Computed values

r²SCAN run on CaAg7Cd4Ge4S16 (P1) finished: magnetic moment = 0.00 μ_B/atom
BEEF-vdW, on RPBE's structures run on MgAg8Cd3In4 (110) surface (Pm-3m, no. 221) (remark: relaxed again to a volume 9% larger than its try's) finished: BEEF-vdW adsorption energy of COOH = -0.57 eV, BEEF-vdW adsorption energy difference (COOH minus HCOO) = 1.25 eV, BEEF-vdW adsorption energy of HCOO = -1.82 eV
r²SCAN+rVV10 run on wurtz-stannite Cu2MnSiSe4 finished: ρ_calc = 5.10 g/cm3, energy above the lowest-energy combination of other phases = 7 meV atom⁻¹, energy of cohesion = 3.91 eV per atom
r²SCAN+rVV10 run on Ag8Hg16In7RhSe32 (P1, no. 1) finished: volume = 27.8 A^3/atom
r²SCAN run on MgZnTi2O6 (R3, no. 146) finished: heat of formation = -2.96 eV per atom
r²SCAN run on CaNbN2 (R-3m, no. 166) finished: ρ_calc = 5.53 g/cm3, energy above the lowest-energy combination of other phases = 18 meV atom⁻¹, energy of cohesion = 5.89 eV per atom, total density of states (TDOS) at EF = 0.41 per eV per atom
r²SCAN run on SmMnSi (P4/nmm) finished: incompressibility = 81 GPa
r²SCAN run on AlSiP3 (Pnma) finished: ε∞ (r2SCAN) = 11.96
r²SCAN+rVV10 run on Ag2PbHgSe2S2 (C2, no. 5) finished: theoretical electronic band gap = 0.00 eV
a learned potential, in random cells that it relaxed and DFT didn't run on HfTi2N3 (Immm, no. 71), pair: Hf Ti finished: MLFF-predicted energy of ordering for MLFF-relaxed structures not relaxed in DFT = 1 meV atom⁻¹
r²SCAN run on Ho2AuZn16 (0001) surface (R3m, no. 160) finished: γ_surf = 1.15 J m⁻²
r²SCAN+rVV10 run on Pb2Bi2Se5 (P-3m1), orbitals: Bi Pb Se finished: monolayer VBM Se(p) fraction = 63 %, relative Bi-s weight at the conduction band edge of the isolated layer = 0.00 %, Bi p contribution to the monolayer conduction band minimum = 42 %, relative Pb-s weight at the conduction band edge of the isolated layer = 0.00 %, Pb p contribution to the monolayer conduction band minimum = 31 %, relative Se-s weight at the conduction band edge of the isolated layer = 19 %
r²SCAN+rVV10 run on ordered VSe1.5S0.5 (Pm, no. 6) finished: magnetic moment = 0.36 μ_B/atom
r²SCAN+rVV10 run on Ba2TiO4 (001) surface (I4/mmm, no. 139) finished: VBM depth below vacuum = 3.43 eV
r²SCAN run on AlTaO4 (Cmmm, no. 65) finished: ρ_calc = 7.29 g/cm3, energy above the lowest-energy combination of other phases = 57 meV atom⁻¹, energy of cohesion = 6.97 eV per atom; vs measured: AlTaO4 (alumotantite, Pbcn): density 7.47 g/cm³
r²SCAN run on RuBe3 (211) surface (I4/mmm, no. 139) finished: work function = 4.68 eV
r²SCAN+rVV10 run on HgGeSb2 (I-42d, no. 122) finished: incompressibility = 50 GPa
r²SCAN run on Mn17Fe12 (110) surface (I-43m, no. 217) finished: γ_surf = 1.72 J m⁻²
r²SCAN+rVV10 run on CsI4 (P2_1/c, no. 14) finished: magnetic moment = 0.00 μ_B/atom
r²SCAN+rVV10 run on SmInS3 (R3c, no. 161) finished: ρ_calc = 4.94 g/cm3, energy above the lowest-energy combination of other phases = 98 meV atom⁻¹; vs measured: SmInS3 (orthorhombic, Pbam): density 5.08 g/cm³ (directly measured density)
r²SCAN run on RaLaAlO4 (P2_12_12_1, no. 19) finished: volume = 15.4 A^3/atom
r²SCAN run on CaTi2O4 (Cmcm), (130) surface finished: work function = 1.61 eV
r²SCAN run on Cu2AlBSe4 (103) surface (I-4, no. 82) finished: γ_surf = 0.52 J m⁻²
r²SCAN run on LaCo8Si5 (I4/mcm, no. 140) finished: magnetic moment = 0.65 μ_B/atom
r²SCAN+rVV10 run on Ba2YInSe5 (Cmc2_1, no. 36), neutral selenium vacancy defect, Se-rich conditions finished: ΔEf = 2.07 eV
the study of adsorption in HSE06 (starting from r²SCAN's structures) run on Al3BC (P63/mmc), (10-10) surface (remark: at this coverage) finished: energy of hydrogen adsorption with the Heyd–Scuseria–Ernzerhof (HSE06) functional = -0.19 eV
r²SCAN run on YNiPb (P6_3mc, no. 186) finished: volume = 21.5 A^3/atom
r²SCAN+rVV10 run on MgBeSn2P4 (I-4) finished: magnetic moment = 0.00 μ_B/atom
r²SCAN run on δ-TaN (Fm-3m) finished: elastic shear modulus = 117 GPa, tensile modulus = 316 GPa; vs measured: TaN (hexagonal): Young's modulus 590 GPa
r²SCAN run on Ti5O2 (112) surface (C2/c, no. 15) finished: γ_surf = 1.99 J m⁻²
the study of a defect (r²SCAN, against HSE06's band edges) run on SrCa2O3 (P-3m1), interstitial Fe finished: ΔEf of the defect at midgap under optimal growth conditions for its formation = 3.91 eV, midgap interstitial formation energy E_form relative to the elemental phase = 3.91 eV
r²SCAN+rVV10 run on In3Te2Se (I4/mmm) finished: formation energy of the most stable exchange antisite pair = 1.20 eV